Computed values

Calculations on V4CdO10 in Amm2 (+1.5% uniaxial strain along [001]) with SevenNet-0 (machine-learned potential) yield a volume per atom of 15.8 Å³ per atom. Calculations on SrSi4O9 in C2 with HSE06 yield an average nearest-neighbor distance at the 7-coordinate Sr site of 2.584 angstrom. Calculations on IrRuZnGa in F-43m (under biaxial strain of +2% in the (110) plane, other dimensions fixed) with r²SCAN yield an average nearest-neighbor distance ⟨dNN⟩ of 2.618 angstrom, a minimum distance from Ga to its nearest neighbors of 2.617 angstrom and a longest Ga bond length in the first coordination shell of 2.658 angstrom. With optB88-vdW, we obtain for Si2C3 in Imma (remark: doubtful: the k-mesh, or the interpolation on it, may be too coarse) an average DOS within approximately ±0.2 eV of the Fermi level of 0.215 states/eV per atom. With HSE06, we obtain for Ca3FeRuO8 in R3m a maximum atom-resolved spin moment of 3.531 μB. With HSE12, we obtain for La2YBiTe2 in Imm2 (+1.2% uniaxial strain along [001]) a computed energy gap of 0.00 eV. Calculations on Sr2PtLi in R3m with r²SCAN yield an average DOS within approximately ±0.2 eV of the Fermi level of 0.640 states/eV per atom. Calculations on Ga6AsP5 in C222 ([010] axis strained uniaxially by +0.8%) with r²SCAN yield an E(ε) − E(0) of 0.405 meV atom⁻¹ and a uniaxial tensile stress (negative in compression) of 0.823 GPa.